crystal, space group, method, result
Hf4Rh3Cu, I4/mmm, r2SCAN meta-GGA, Hf 5d electron count per atom (filled states) 2.9; centre of gravity of the occupied Hf 5d states with respect to the Fermi energy -2.98 eV; Rh 4d electron count per atom (filled states) 8.3; centre of gravity of the occupied Rh 4d states with respect to the Fermi energy -3.41 eV; Cu 3d electron count per atom (filled states) 9.7; centre of gravity of the occupied Cu 3d states with respect to the Fermi energy -3.54 eV
Al4Au3La2Si, "P-4m2, #115", r2SCAN meta-GGA, Al 3p electron count per atom (filled states) 2.2; centre of gravity of the occupied Al 3p states with respect to the Fermi energy -3.25 eV; Si 3p electron count per atom (filled states) 2.9; centre of gravity of the occupied Si 3p states with respect to the Fermi energy -3.55 eV
SnNpTlBr6, "P-31c, #163", r²SCAN+U, Sn 5s electron count per atom (filled states) 2.0; mean energy of the filled tin 5s states measured from the valence band edge -5.20 eV; Sn 5p electron count per atom (filled states) 1.4; Br 4p electron count per atom (filled states) 5.3; mean energy of the filled bromine 4p states measured from the valence band edge -2.52 eV
Cr2YGdO8, "I-4m2, #119", r²SCAN+U, Cr 3d electron count per atom (filled states) 3.9; mean energy of the filled chromium 3d states measured from the valence band edge -5.09 eV; O 2p electron count per atom (filled states) 4.8; mean energy of the filled oxygen 2p states measured from the valence band edge -4.17 eV
Ti6BTe2, "P-62m, #189", r2SCAN meta-GGA, Ti 3d electron count per atom (filled states) 3.1; centre of gravity of the occupied Ti 3d states with respect to the Fermi energy -1.79 eV; B 2p electron count per atom (filled states) 2.8; centre of gravity of the occupied B 2p states with respect to the Fermi energy -2.87 eV; Te 5s electron count per atom (filled states) 1.6; centre of gravity of the occupied Te 5s states with respect to the Fermi energy -13.58 eV
RbSbBrF3, "P-1, #2", r2SCAN meta-GGA, Br 4p electron count per atom (filled states) 5.6; mean energy of the filled bromine 4p states measured from the valence band edge -0.87 eV; F 2p electron count per atom (filled states) 5.6; mean energy of the filled fluorine 2p states measured from the valence band edge -4.00 eV
AgTaSc2, "P4/mmm, #123", r2SCAN meta-GGA, Sc 3d electron count per atom (filled states) 1.9; centre of gravity of the occupied Sc 3d states with respect to the Fermi energy -1.43 eV; Ta 5d electron count per atom (filled states) 4.1; centre of gravity of the occupied Ta 5d states with respect to the Fermi energy -1.48 eV; Ag 4d electron count per atom (filled states) 9.8; centre of gravity of the occupied Ag 4d states with respect to the Fermi energy -5.26 eV
CdIrCa2N, "P4/mmm, #123", r2SCAN meta-GGA, Ir 5d electron count per atom (filled states) 7.8; centre of gravity of the occupied Ir 5d states with respect to the Fermi energy -3.15 eV; Cd 4d electron count per atom (filled states) 10; centre of gravity of the occupied Cd 4d states with respect to the Fermi energy -9.33 eV; N 2p electron count per atom (filled states) 4.4; centre of gravity of the occupied N 2p states with respect to the Fermi energy -5.29 eV
Ga2Cu5Ba, "Immm, #71", r2SCAN meta-GGA, Ga 4p electron count per atom (filled states) 2.8; centre of gravity of the occupied Ga 4p states with respect to the Fermi energy -2.57 eV
Al2Pt3Ti, "P-3m1, #164", r2SCAN meta-GGA, Ti 3d electron count per atom (filled states) 2.8; centre of gravity of the occupied Ti 3d states with respect to the Fermi energy -2.67 eV; Pt 5d electron count per atom (filled states) 9.0; centre of gravity of the occupied Pt 5d states with respect to the Fermi energy -4.26 eV; Al 3p electron count per atom (filled states) 2.3; centre of gravity of the occupied Al 3p states with respect to the Fermi energy -4.72 eV
RhSrAsO6, "P312, #149", r2SCAN meta-GGA, Rh 4d electron count per atom (filled states) 6.7; mean energy of the filled rhodium 4d states measured from the valence band edge -4.15 eV; As 4s electron count per atom (filled states) 0.7; mean energy of the filled arsenic 4s states measured from the valence band edge -9.61 eV; As 4p electron count per atom (filled states) 1.1; mean energy of the filled arsenic 4p states measured from the valence band edge -5.94 eV
GaY3C, "Imma, #74", r2SCAN meta-GGA, Y 4d electron count per atom (filled states) 1.9; Ga 4s electron count per atom (filled states) 1.2; centre of gravity of the occupied Ga 4s states with respect to the Fermi energy -5.87 eV; Ga 4p electron count per atom (filled states) 2.7; centre of gravity of the occupied Ga 4p states with respect to the Fermi energy -1.26 eV; C 2p electron count per atom (filled states) 3.4
LaMgGa3, I-4m2, r2SCAN meta-GGA, La 5d electron count per atom (filled states) 2.2; centre of gravity of the occupied La 5d states with respect to the Fermi energy -2.34 eV; La 4f electron count per atom (filled states) 0.2; centre of gravity of the occupied La 4f states with respect to the Fermi energy -1.55 eV; Ga 4s electron count per atom (filled states) 1.1; centre of gravity of the occupied Ga 4s states with respect to the Fermi energy -7.00 eV
Sb2TeS5, "Cmcm, #63", r²SCAN+rVV10, S 3p electron count per atom (filled states) 4.6; mean energy of the filled sulfur 3p states measured from the valence band edge -2.55 eV
SrHfAs2O8, "C2/m, #12", r2SCAN meta-GGA, O 2p electron count per atom (filled states) 5.0; mean energy of the filled oxygen 2p states measured from the valence band edge -2.25 eV
HgLaCsCl6, "P-31c, #163", r²SCAN+rVV10, Cs 5p electron count per atom (filled states) 6.0; mean energy of the filled cesium 5p states measured from the valence band edge -5.88 eV; La 5d electron count per atom (filled states) 1.5; La 4f electron count per atom (filled states) 0.2; mean energy of the filled lanthanum 4f states measured from the valence band edge -0.90 eV; Hg 5d electron count per atom (filled states) 10
ZnVTi2N, "P4/mmm, #123", r2SCAN meta-GGA, Ti 3d electron count per atom (filled states) 2.9; centre of gravity of the occupied Ti 3d states with respect to the Fermi energy -2.15 eV; V 3d electron count per atom (filled states) 3.9; centre of gravity of the occupied V 3d states with respect to the Fermi energy -1.99 eV; Zn 3d electron count per atom (filled states) 9.9; centre of gravity of the occupied Zn 3d states with respect to the Fermi energy -7.29 eV
ZnLa2, "C2/m, #12", r2SCAN meta-GGA, La 5d electron count per atom (filled states) 2.5; centre of gravity of the occupied La 5d states with respect to the Fermi energy -1.07 eV; La 4f electron count per atom (filled states) 0.1; centre of gravity of the occupied La 4f states with respect to the Fermi energy -0.72 eV; Zn 3d electron count per atom (filled states) 9.9; centre of gravity of the occupied Zn 3d states with respect to the Fermi energy -7.20 eV
LaEuPt2Ge4, Amm2, r2SCAN meta-GGA, Ge 4p electron count per atom (filled states) 2.7; centre of gravity of the occupied Ge 4p states with respect to the Fermi energy -3.37 eV
TlCs4F5, "I4, #79", r2SCAN meta-GGA, Cs 5p electron count per atom (filled states) 5.9; mean energy of the filled cesium 5p states measured from the valence band edge -6.36 eV; Tl 6s electron count per atom (filled states) 1.8; mean energy of the filled thallium 6s states measured from the valence band edge -2.52 eV; Tl 6p electron count per atom (filled states) 0.5; mean energy of the filled thallium 6p states measured from the valence band edge -2.38 eV
RuFeYGe2, "I-4m2, #119", r2SCAN meta-GGA, Ge 4s electron count per atom (filled states) 1.3; centre of gravity of the occupied Ge 4s states with respect to the Fermi energy -9.64 eV; Ge 4p electron count per atom (filled states) 3.0; centre of gravity of the occupied Ge 4p states with respect to the Fermi energy -3.73 eV
ZnRh5Fe2B2, "P4/mbm, #127", r2SCAN meta-GGA, Fe 3d electron count per atom (filled states) 6.4; centre of gravity of the occupied Fe 3d states with respect to the Fermi energy -3.90 eV; Rh 4d electron count per atom (filled states) 8.4; centre of gravity of the occupied Rh 4d states with respect to the Fermi energy -3.13 eV; Zn 3d electron count per atom (filled states) 9.9; centre of gravity of the occupied Zn 3d states with respect to the Fermi energy -7.23 eV
RhV3Nb2, "P63/mmc, #194", r2SCAN meta-GGA, Nb 4d electron count per atom (filled states) 4.2; centre of gravity of the occupied Nb 4d states with respect to the Fermi energy -1.99 eV; V 3d electron count per atom (filled states) 3.9; centre of gravity of the occupied V 3d states with respect to the Fermi energy -1.66 eV; Rh 4d electron count per atom (filled states) 8.1; centre of gravity of the occupied Rh 4d states with respect to the Fermi energy -3.63 eV
Sn2In12Mg5, "C2/m, #12", r2SCAN meta-GGA, In 5s electron count per atom (filled states) 1.3; centre of gravity of the occupied In 5s states with respect to the Fermi energy -4.97 eV; In 5p electron count per atom (filled states) 2.2; centre of gravity of the occupied In 5p states with respect to the Fermi energy -3.36 eV; Sn 5s electron count per atom (filled states) 1.6; centre of gravity of the occupied Sn 5s states with respect to the Fermi energy -6.70 eV
ULi2Cs3Cl9, "P-3m1, #164", r²SCAN+U, Cs 5p electron count per atom (filled states) 6.0; mean energy of the filled cesium 5p states measured from the valence band edge -6.90 eV; U 6d electron count per atom (filled states) 2.2; U 5f electron count per atom (filled states) 2.8; mean energy of the filled uranium 5f states measured from the valence band edge -0.84 eV; Cl 3p electron count per atom (filled states) 5.6
PdNiAg2F6, "P-1, #2", r²SCAN+U, F 2p electron count per atom (filled states) 5.7; mean energy of the filled fluorine 2p states measured from the valence band edge -4.55 eV
Sn2Y5Si2, "Cmce, #64", r2SCAN meta-GGA, Y 4d electron count per atom (filled states) 2.0; centre of gravity of the occupied Y 4d states with respect to the Fermi energy -1.88 eV; Sn 5s electron count per atom (filled states) 1.4; centre of gravity of the occupied Sn 5s states with respect to the Fermi energy -7.13 eV; Sn 5p electron count per atom (filled states) 3.1; centre of gravity of the occupied Sn 5p states with respect to the Fermi energy -1.66 eV
Al2W5V, "P-4m2, #115", r2SCAN meta-GGA, V 3d electron count per atom (filled states) 3.9; centre of gravity of the occupied V 3d states with respect to the Fermi energy -1.85 eV; W 5d electron count per atom (filled states) 5.1; centre of gravity of the occupied W 5d states with respect to the Fermi energy -2.77 eV; Al 3p electron count per atom (filled states) 2.4; centre of gravity of the occupied Al 3p states with respect to the Fermi energy -3.55 eV
C12H12N2O6, P-1, r²SCAN+rVV10, N 2p electron count per atom (filled states) 3.6; mean energy of the filled nitrogen 2p states measured from the valence band edge -6.56 eV
Sn2Pt2CaBa, "P-3m1, #164", r2SCAN meta-GGA, Sn 5p electron count per atom (filled states) 3.2; centre of gravity of the occupied Sn 5p states with respect to the Fermi energy -2.52 eV
Cu3BaP3, "Pm-3n, #223", r2SCAN meta-GGA, Ba 5p electron count per atom (filled states) 6.0; centre of gravity of the occupied Ba 5p states with respect to the Fermi energy -13.35 eV; Cu 3d electron count per atom (filled states) 9.6; centre of gravity of the occupied Cu 3d states with respect to the Fermi energy -3.63 eV; P 3p electron count per atom (filled states) 4.2; centre of gravity of the occupied P 3p states with respect to the Fermi energy -3.17 eV
C6H20N4Si, P-1, r²SCAN+rVV10, C 2p electron count per atom (filled states) 3.3; mean energy of the filled carbon 2p states measured from the valence band edge -5.28 eV